DFT results

We ran r²SCAN on ZnCd4S4Se in P1 (-1.5% uniaxial strain along [010]) and found that its strain energy is 1.071 meV atom⁻¹ and its longitudinal stress in uniaxial tension (+) or compression (−) is -0.809 GPa.
When Ge2Ga2S5 in P-3m1 is calculated with vdW-DF-C09, the enthalpy of formation is -0.70 eV atom⁻¹.